Calculated properties

HSE06 gives HfSn3O8 [Pmmm] a computed band-gap energy of 3.41 eV.

r2SCAN gives BiSrO3 [R3, No. 146] a low-frequency dielectric constant of 18.6.

HSE06+D3(BJ) predicts that BiSbTe5 [Cm, No. 8] has a computed band-gap energy of 0.56 eV.

TASK predicts that Ga2Al2Sb3P7 [Imm2] has a N(E) within ~0.4 eV of EF of 0.184 states/eV per atom.

PBEsol predicts that Cu2BeSiS4 [I-42m, No. 121] (+2% biaxial strain in the (100) plane) (remark: without LO-TO splitting) has a highest-frequency Γ mode without LO–TO splitting of 564 1/cm.

HSE06 gives hexagonal Ga2S3 [P61] (+2% biaxial strain in the (11-20) plane, other dimensions held) a computed Eg^dir of 2.841 eV. Experiment gives unstrained Ga2S3 (α, monoclinic, Cc) an optical gap of 3.44 eV.

optB86b-vdW predicts that RuTiHf2N4 [P2/m, No. 10] (remark: doubtful: it includes the strain energy of another functional's geometry) has a formation energy per atom of -1.35 eV/atom.

rVV10 predicts that H2InBr5 [P1] (on the lattice of H2GaBr5) has a computed Eg^dir of 2.171 eV.

LDA predicts that AlBN2 [Pmn2_1, No. 31] (-1% biaxial strain in the (001) plane) has a computed band-gap energy of 4.24 eV.

PBEsol predicts that GaInRbCsO4 [I-4, No. 82] (at 6 GPa) (remark: without LO-TO splitting) has a highest-frequency Γ mode without LO–TO splitting of 737 1/cm.

optB88-vdW gives AuSrBaGe [R3m, No. 160] an average volume per atom of 37.5 Å3/atom.

PBEsol gives Sr3CaAu4Sb4 [Fmm2] a N(E) within ~0.4 eV of EF of 0.288 states/eV per atom and a highest Γ-point phonon frequency of the simulation cell of 182.3 1/cm.